DFT results

| formula | system | functional | remark | result |
|---|---|---|---|---|
| cleavage of the Si–O bond by H3PO4 in water for the SiF3-OSi(OH)3 cluster model of SiO2 | 6 additional explicit water molecules, 1 M etchant, associative mechanism | r2SCAN-D4/SMD//B3LYP-D4 | this method missed its lab check | Gibbs free energy of TS4 (Si–O cleavage and H transfer) relative to the separated reactants at 25 °C 33.5 kJ/mol; ΔG of the product complex vs. separated reactants (25 °C) 11.3 kJ/mol |
| cleavage of the Si–N bond by H3PO4 in water for the SiF3-N(CH3)2 cluster model of SiCN | 3 additional explicit water molecules, 1 M etchant, associative mechanism | PBE0-D3(BJ)/SMD//B3LYP-D4 | this method missed its lab check; no saddle was found, so a constrained structure stands in for it | fourth transition-state free energy with respect to infinitely separated reactants (silicon–nitrogen bond cleavage, 25 °C) 8.2 kJ/mol |